Task: estimate the DFT (LDA) result for α-rubidium tetrafluoroaluminate in P4/mbm.
Answer: calculated band gap 7.23 eV